Computed values

Calculations on RbAg3Br4 (Pm-3m) with PET-OMAD-S (machine-learned potential) yield a bulk modulus B_0 of 34 GPa.
Calculations on TiTaCo₆ (P6̄m2, no. 187) with SevenNet-l3i5 (machine-learned potential) (remark: without LO-TO splitting) yield an ω_max(Γ) of 274 cm-1.
Calculations on B2NP (P-4m2) with DFT-PBEsol (remark: doubtful: the gap is so narrow that the bands may be inverted) yield a m_h* (harmonic average over directions) of 0.244 m_0.
Calculations on Nb3Ag (Cmmm) with SevenNet-0 (machine-learned potential) yield an atomic volume of 18.3 Å^3/atom.